* Sb4Se3S3 (Pmn21), -1.6% biaxial strain in the (010) plane: PET-MAD-S 1.6+D3(BJ) (machine-learned potential) strain energy per atom 2.794 meV/atom, average in-plane stress (tensile positive) -1.056 GPa
* FeGa2Ge2Mo (#115), +1.6% uniaxial strain along [100]: PET-OMat-S (machine-learned potential) strain energy per atom 0.732 meV/atom, uniaxial stress (+ tensile, − compressive) 0.894 GPa
* stannite-type Cu2GeTe4Zn, +0.8% biaxial strain in the (001) plane: PET-OMat-S (machine-learned potential) strain energy per atom 0.687 meV/atom, average in-plane stress (tensile positive) 0.479 GPa
* Cl6CrV, 2D form, +1.5% biaxial strain in its plane: CHGNet 0.3.0 (machine-learned potential) strain energy per atom 1.340 meV/atom, average in-plane stress (tensile positive) 0.362 N/m
* O2Si (#70), -0.5% biaxial strain in the (001) plane: BKS (force field) strain energy per atom 0.306 meV/atom, average in-plane stress (tensile positive) -0.708 GPa
* Li2O5Sn2 (#37), +1% uniaxial strain along [010]: rigid-ion Morse (force field) strain energy per atom 0.223 meV/atom, uniaxial stress (+ tensile, − compressive) 0.467 GPa
* PtS (#131), +3% biaxial strain in the (100) plane, other dimensions held: DFT (PBEsol) strain energy per atom 38.04 meV/atom, average in-plane stress (tensile positive) 10.36 GPa
* HfZr2TiO8 (C222), +1.6% uniaxial strain along [001]: DFT (r2SCAN) strain energy per atom 1.433 meV/atom, uniaxial stress (+ tensile, − compressive) 2.154 GPa
* AlCuTi2 (#47), +1.5% shear strain between [001] and [100]: EAM (force field) (remark: doubtful: it relaxed to a cell whose proportions differ from the given one's by over 8%) strain energy per atom 0.242 meV/atom, shear stress τ 0.320 GPa
* N4Ta3W3 (#99), +1% uniaxial strain along [110]: MACE-MPA-0 (machine-learned potential) strain energy per atom 1.558 meV/atom, uniaxial stress (+ tensile, − compressive) 4.262 GPa
* Zn4GeSiO8 (I-4), +2% uniaxial strain along [110]: rigid-ion Morse (force field) strain energy per atom 1.397 meV/atom, uniaxial stress (+ tensile, − compressive) 1.959 GPa
* Al4AsP3 (#8), +3.6% biaxial strain in the (001) plane, other dimensions held: GFN1-xTB (tight binding) strain energy per atom 24.92 meV/atom, average in-plane stress (tensile positive) 4.778 GPa
* O3SrTi (#160), +2.25% biaxial strain in the (11-20) plane, other dimensions held: DFT (PBE) (remark: doubtful: the cells may differ in a second way, such as a distortion that only some of them made, so their differences needn't come from the stated change) strain energy per atom 10.44 meV/atom
* AlInPSb (#25), +2.4% uniaxial strain along [001]: PBEsol+D3(BJ) strain energy per atom 2.523 meV/atom, uniaxial stress (+ tensile, − compressive) 1.351 GPa
* Hg2STe (#156), +2% uniaxial strain along [0001]: DFT (PBE) strain energy per atom 2.144 meV/atom, uniaxial stress (+ tensile, − compressive) 1.077 GPa
* Mo4S7Se (Pm), -1.5% biaxial strain in the (001) plane: GFN1-xTB (tight binding) (remark: doubtful: it relaxed to a cell whose proportions differ from the given one's by over 8%) strain energy per atom 4.820 meV/atom, average in-plane stress (tensile positive) -2.898 GPa
* O9SnSr3Ti2 (#65), +0.8% biaxial strain in the (001) plane: DFT (PBEsol) strain energy per atom 1.600 meV/atom, average in-plane stress (tensile positive) 2.839 GPa
* TaNbMo2Se8, sheet, +1.5% uniaxial strain in its plane, at right angles to a shortest lattice vector, other dimensions held: GFN1-xTB (tight binding) strain energy per atom 1.593 meV/atom, uniaxial membrane stress (negative in compression) 1.044 N/m
* Ba2O9SrTi3 (#8), -1% biaxial strain in the (001) plane: rigid-ion Morse (force field) (remark: doubtful) strain energy per atom 3.046 meV/atom, average in-plane stress (tensile positive) -3.952 GPa
* GeO8Si2Sn (#10), +2.4% biaxial strain in the (001) plane, other dimensions held: DFT (PBE) strain energy per atom 18.08 meV/atom, average in-plane stress (tensile positive) 12.37 GPa
* F12PdPtRb4 (#166), -1.6% biaxial strain in the (0001) plane: PET-OMat-S (machine-learned potential) strain energy per atom 0.822 meV/atom, average in-plane stress (tensile positive) -0.454 GPa
* GeSe2Sn, 2D form, +4% biaxial strain in its plane: PET-OMAD-S (machine-learned potential) strain energy per atom 21.68 meV/atom, average in-plane stress (tensile positive) 1.757 N/m
* Co5Ru (#38), +3% biaxial strain in the (100) plane: DFT (PBEsol) (remark: doubtful) strain energy per atom 27.98 meV/atom
* SiTa3 (#86), -1.6% uniaxial strain along [001]: PET-OMAD-S (machine-learned potential) strain energy per atom 2.762 meV/atom, uniaxial stress (+ tensile, − compressive) -3.466 GPa
* AlInGa2Sb4 (Pm), +1.6% biaxial strain in the (001) plane: PET-OMAD-S (machine-learned potential) strain energy per atom 4.472 meV/atom, average in-plane stress (tensile positive) 1.461 GPa
* C54-Si2Ti, -0.8% biaxial strain in the (010) plane: DFT (PBEsol) (remark: doubtful: it includes the strain energy of another functional's geometry) strain energy per atom -2.575 meV/atom
* CsI6RbSn (#216), +1.5% uniaxial strain along [111]: PET-OMAD-S+D3(BJ) (machine-learned potential) strain energy per atom 0.800 meV/atom, uniaxial stress (+ tensile, − compressive) 0.432 GPa
* Ti2TaNbRu4 (P4/mmm), +2% uniaxial strain along [110], other dimensions held: DFT (PBE) strain energy per atom 4.862 meV/atom, uniaxial stress (+ tensile, − compressive) 5.296 GPa
* Al3InP4 (#156), +2% biaxial strain in the (11-20) plane: CHGNet 0.3.0 (machine-learned potential) strain energy per atom 2.728 meV/atom, average in-plane stress (tensile positive) 1.036 GPa
* A7 Sb, -2.4% uniaxial strain along [0001]: SCAN strain energy per atom 2.680 meV/atom, uniaxial stress (+ tensile, − compressive) -1.134 GPa
* MoSe2, 2D form, +1% biaxial strain in its plane: MACE-MPA-0+D3(BJ) (machine-learned potential) strain energy per atom 2.543 meV/atom, average in-plane stress (tensile positive) 1.261 N/m
* GeO4Sn (#65), +3% uniaxial strain along [001], other dimensions held: DFT (PBE) strain energy per atom 11.07 meV/atom, uniaxial stress (+ tensile, − compressive) 10.07 GPa